DFT results

compound; space group; system; functional; result
Al₆Zn₈Cu₃Ca₂; Cmcm, No. 63; (130) slab; DFT (r2SCAN); surface energy σ 1.1 J/m²
YTa6O12; Imm2; -; DFT (r2SCAN); magnetization M 0.0 μB/atom